Formula	Space group	Method	Remark	Result
TlV₅S₈	Cm, no. 8	r²SCAN and HSE06	signs depend on the cell's orientation	d11 1.7 pC/N; d12 1.0 pC/N; d13 -1.9 pC/N; d15 -0.5 pC/N; d24 -5.4 pC/N; d26 5.9 pC/N
K3AsS3	P213	r²SCAN+rVV10 and r²SCAN	signs depend on the cell's orientation	d14 1.3 pC/N
BaAg₂SiSeS₃	P1, no. 1	r2SCAN	signs depend on the cell's orientation	d31 -6.3 pC/N; d32 3.9 pC/N; d33 2.7 pC/N; d34 3.0 pC/N; d35 -3.0 pC/N; d36 -6.3 pC/N
Zr₂Ni₂InBi	I4̄2d, no. 122	r2SCAN	signs depend on the cell's orientation	d14 3.8 pC/N; d36 3.8 pC/N
TeSe2	C2	r²SCAN+rVV10 and r²SCAN	signs depend on the cell's orientation	d14 38.0 pC/N; d16 90.1 pC/N; d21 70.9 pC/N; d22 -101 pC/N; d23 1.5 pC/N; d25 -39.2 pC/N
KH2PO3S	Cm	r2SCAN	signs depend on the cell's orientation	d11 1.7 pC/N; d12 -7.3 pC/N; d13 -2.6 pC/N; d15 1.0 pC/N; d24 15.9 pC/N; d26 -13.7 pC/N
Ca₃Fe₂TiO₈	P2₁, no. 4	r²SCAN+U and HSE06	signs depend on the cell's orientation	d14 0.1 pC/N; d16 -3.6 pC/N; d21 2.8 pC/N; d22 -2.9 pC/N; d23 0.9 pC/N; d25 -0.1 pC/N
CuAl₃As₂Se₂	P4̄m2, no. 115	r2SCAN	signs depend on the cell's orientation	d15 -0.2 pC/N; d31 -0.1 pC/N
Ga₄SnSb₂Te	I4̄2m, no. 121	r²SCAN+rVV10 and r²SCAN	signs depend on the cell's orientation	d14 7.7 pC/N; d36 7.3 pC/N
CaTiSi₂O₇	C2, no. 5	r2SCAN	signs depend on the cell's orientation	d14 32.0 pC/N; d16 9.0 pC/N; d21 0.4 pC/N; d22 0.0 pC/N; d23 -2.8 pC/N; d25 0.7 pC/N
Ga4Sb3As	I-42m	r²SCAN+rVV10 and r²SCAN	signs depend on the cell's orientation	d14 -5.0 pC/N; d36 -4.9 pC/N
HgBeTe₂	Pmc2₁, no. 26	r²SCAN+rVV10 and r²SCAN	signs depend on the cell's orientation	d15 -3.3 pC/N; d24 -4.5 pC/N; d31 -0.6 pC/N; d32 -0.8 pC/N; d33 0.3 pC/N
NH4V(NH3)O(PO4)	P21	r²SCAN+U+rVV10 and HSE06	signs depend on the cell's orientation	d14 -7.0 pC/N; d16 7.6 pC/N; d21 3.9 pC/N; d22 0.2 pC/N; d23 -0.2 pC/N; d25 -0.5 pC/N
ordered AgGa₀.₅Al₀.₅O₂	I4̄, no. 82	r2SCAN	signs depend on the cell's orientation	d14 25.0 pC/N; d15 0.5 pC/N; d31 -5.0 pC/N; d36 3.5 pC/N
Y₂Cu₂O₂SeS	P4mm, no. 99	r2SCAN	signs depend on the cell's orientation	d15 14.1 pC/N; d31 0.2 pC/N; d33 1.5 pC/N
Zn4B6O12Te	I-43m	r2SCAN	signs depend on the cell's orientation	d14 -0.4 pC/N